Calculations on Cd6HgSe5Te2 (R3m) with PET-MAD-S 1.6 (machine-learned potential) (remark: without LO-TO splitting) yield a highest zone-center phonon frequency of 190 cm-1.